* (110) surface of CuCl, top Cu atom (originally bonded to 3 Cl) carrying 1 C2H5 (the surface has 1 Cl fewer), A = 1.60 nm² per surface cell: r²SCAN+rVV10 (remark: the whole slab distorted, so it may not be the real surface) Bader atomic charge of Cu 0.52 e, total Bader charge of the ligands -0.24 e, outward relaxation of the Cu atom 0.01 Å, shortest bond length between the Cu atom and the surface 2.33 Å, number of remaining Cu–surface bonds 2
* LiNbO3-type lithium tantalate, interstitial Cu atom: r²SCAN (remark: the guest may have taken a host atom's site; this charge state isn't settled) Bader charge on Cu for defect charge state q = +5 1.55 e
* Al3GaP4 (space group P-43m), interstitial Cu atom, atomically ordered alloy: r²SCAN Bader charge on Cu for defect charge state q = +1 0.24 e
* AlGa3P4 (space group P-43m), Cu substituting for Al, atomically ordered alloy: r²SCAN Bader charge on Cu for defect charge state q = +1 0.39 e, Bader charge on Cu for defect charge state q = -2 0.26 e